{"compound": "SnSSe", "system": "two-dimensional structure, +6% equibiaxial in-plane strain", "method": "PBE+D3", "remark": "doubtful", "ionization energy [eV]": 6.49}
{"compound": "hafnia (HfO2)", "system": "two-dimensional structure", "method": "LAK", "ionization energy [eV]": 8.27}
{"compound": "PtZrSn2S4Se4", "system": "two-dimensional structure, uniaxial strain of +0.75% in the sheet plane, transverse to the shortest primitive vector", "method": "DFT-r2SCAN", "ionization energy [eV]": 6.26}
{"compound": "ZrHfN2Br2", "system": "two-dimensional structure, uniaxial strain of +1.5% in the sheet plane, transverse to the shortest primitive vector", "method": "DFT-r2SCAN", "ionization energy [eV]": 6.50}
{"compound": "Sb2S3", "system": "sheet, -0.5% biaxial strain in its plane", "method": "SCAN", "ionization energy [eV]": 6.02}
{"compound": "GeSb2SeTe3", "system": "two-dimensional structure, uniaxial strain ε_xx = +0.5%, x ∥ shortest lattice vector", "method": "DFT-PBEsol", "remark": "doubtful: the k-points may have missed a band edge, or a crossing of bands", "ionization energy [eV]": 5.01}
{"compound": "InSbTe3", "system": "two-dimensional structure, uniaxial strain ε_xx = +2%, x ∥ shortest lattice vector", "method": "DFT-r2SCAN", "remark": "doubtful", "ionization energy [eV]": 5.12}
{"compound": "GeBi2Te4", "system": "two-dimensional structure", "method": "WC", "ionization energy [eV]": 5.13}
{"compound": "GaTe", "system": "sheet, +3% biaxial strain in its plane", "method": "HSE06@PBE", "ionization energy [eV]": 5.55}
{"compound": "GeSc2Se2Te2", "system": "two-dimensional structure", "method": "rev-vdW-DF2", "remark": "doubtful", "ionization energy [eV]": 5.45}
{"compound": "zinc oxide (ZnO)", "system": "two-dimensional structure", "method": "PBE+D3", "ionization energy [eV]": 4.15}
{"compound": "MoSeTe", "system": "two-dimensional structure", "method": "HSE06@PBE", "ionization energy [eV]": 5.10}